Calculations on substitutional palladium (Pd_Si) in c-elemental silicon (net spin 0 μB at charge 0 and 1 μB at charge -1) with DFT-HSE06 (remark: the spin is unsure; other motions may carry the capture; the carrier changes its orbital on the way; such barriers missed their lab check, and real ones can be far lower) yield a Marcus barrier for valence-band hole capture by the -1 charge state of 0.90 eV.

Calculations on the gas-phase dissociative ionization e⁻ + GaMeCl → GaMe⁺ + Cl + 2 e⁻ with r²SCAN-D4//ωB97X-D3(BJ) (remark: not checked against measurements) yield a thermochemical threshold at 0 K of 10.89 eV.